Simulation summary

Calculations on the Mo Σ3(111) GB with O (site 1) and C (site 3) interstitials with LDA (CP2K, on a learned potential's structure) yield a specific resistance of 1.797 fΩ m².